Simulation summary

Calculations on an O atom (in a molecule with no bond to the surface; bonded to H and O; accepting an H bond from O, donating an H bond to O) of intact adsorbed H2O2 on (101) face of alpha-cristobalite SiO2 carrying 4.9 hydroxyls per square nanometre as single silanols (coverage 0.61 per nm²) with r2SCAN on r2SCAN+rVV10 geometries (remark: less sure, as electrons probably drifted into a level that the hole pulls down) yield a Bader charge of O with the core hole (hole charge included) of -0.39 e and a Bader electrons gained by the adsorbate upon core-hole creation (overestimates the charge transfer) of 0.23.
Calculations on an O atom (in C9H17HfN2O3; bonded to H and O, and to Hf of the surface; donating an H bond to O) of the adsorbed product of the step O-Hf(C5H5)(NMe2)2* + O3 → O-Hf(C5H5)(NMe2)(NMeCH2-OOOH)* (earlier: HfCp(NMe2)3 binds at O-H and loses NMe2 as HNMe2) on hydroxylated (-111) surface of monoclinic HfO2 with 2.3 terminal and 2.3 bridging OH groups per nm² (coverage 0.76 per nm²) with r2SCAN on r2SCAN+rVV10 geometries (remark: the product may have lower forms) yield a ground-state Bader charge of O of -0.71 e.
With r2SCAN on r2SCAN+rVV10 geometries, we obtain for a surface O atom (bonded to H and 2 Al, and to Al of the adsorbate; donating 2 H bonds to O; 0.1 Å above the adsorbate-free surface's top heavy atom) beside the adsorbed product of the step O-AlMe2* + O3 → O-AlMe(OOOMe)* (earlier: AlMe3 monomer binds at O-H and loses Me as CH4) on hydroxylated α-Al2O3(0001), with 15.3 bridging OH per nm² (coverage 0.73 per nm²) (remark: the product may have lower forms) a ground-state Bader charge of O of -1.55 e and a Bader charge of O with the core hole (hole charge included) of -0.98 e.